Calculated properties

formula & space group & case & method & remark & result \\
\hline
V(110) slab & - & - & PBEsol & - & mean d-band energy of surface-layer V relative to the Fermi energy 0.76 eV \\
Mo (molybdenum) & #229 & [110] tensile deformation with full transverse and shear relaxation & PBEsol & - & tensile stress (true) at 1% extension 3.02 GPa; tensile stress (true) at 2.5% extension 7.36 GPa; tensile stress (true) at 5% extension 14.2 GPa; tensile stress (true) at 7.5% extension 20.3 GPa; tensile stress (true) at 10% extension 25.3 GPa; tensile stress (true) at 12.5% extension 29.4 GPa \\
gas-phase reaction GaBr3 + HF → GaFBr2 + HBr & - & - & transition-state theory on r2SCAN-D4//PBE0-D3(BJ) & not checked against measurements; the saddle lies below the separated products; the barrier from the reactants' complex may be much higher & log10 of the pseudo-first-order rate constant in s⁻¹ at 100 Pa of co-reactant and 200 °C 2.4; log10 of the pseudo-first-order rate constant in s⁻¹ at 100 Pa of co-reactant and 300 °C 2.6; log10 of the pseudo-first-order rate constant in s⁻¹ at 100 Pa of co-reactant and 400 °C 2.7 \\
Al(CH3)2ClI adsorbed on Al-terminated Al3Ti(110) & - & - & RPBE//rev-vdW-DF2 & the same calculation in rev-vdW-DF2 missed its lab check & E$_{f}$ [Al(s)/CH$_{4}$(g)/HCl(g)/HI(g)/H$_{2}$(g) references] -1.37 eV \\
C$_{5}$H$_{8}$NO$_{2}$⁻ binding to [Cu(H$_{2}$O)$_{4}$]⁺ in water to give [Cu(C$_{5}$H$_{8}$NO$_{2}$)(H$_{2}$O)] with release of 3 H$_{2}$O & - & ligand, in any protonation state: L-prolinate & PBE0-D3(BJ)/SMD//B3LYP-D4 with no outer waters & the same calculation in ωB97M-V/SMD missed its lab check; the method's mean absolute error on like measurements is 8.8 log units & log10 K$_{assoc}$ at T = 25 °C 11.9 \\
amorphous HfO2 with 6.7 OH per nm² & - & HfCl4 adsorbed on a full inhibitor layer of 3-hexyne (bound by hexyne + H* → C6H11*; 2.5 per nm²), less one molecule per cell,, 1.19 nm² cell & rev-vdW-DF2//r2SCAN+rVV10 & not checked against measurements; one patch of a glass that a learned potential made & molecular E$_{ads}$, negative for exothermic adsorption -1.43 eV \\
dissociation of adsorbed Ti(NH$_{2}$)F$_{4}$ into adsorbed Ti(NH$_{2}$)F$_{3}$ and F on the N/Ti-terminated TiN(100) surface & - & - & optB88-vdW//rev-vdW-DF2 & this method puts whole depositions too far uphill & ΔE$_{rxn}$ (species adsorbed separately) -0.10 eV \\
amorphous InGaZnO4 & - & O atom (bonded to 2 In, 1 Ga and 1 Zn at 1.96 to 2.20 Å), defect-free, quenched sample 7 & HSE06 on r2SCAN geometries & such values missed their lab check; a learned potential made the glass & ¹⁷O quadrupolar coupling constant C_Q -3.35 MHz \\